DFT results

Formula & Symmetry & Functional & Mass per unit volume [g/cm³] & Decomposition energy ΔE$_d$ (compound minus competing phases) [meV atom⁻¹] & Cohesive energy E$_c$ [eV/atom] & Total DOS at the Fermi energy [per eV per atom] \\
\hline
ScPt$_2$Al$_4$ & R-3m, no. 166 & DFT-r2SCAN & 7.90 & 17 & 5.27 & 0.20 \\
SbTe$_3$ & C2, no. 5 & r2SCAN+rVV10 & 6.36 & 4 & 2.65 & 0.00 \\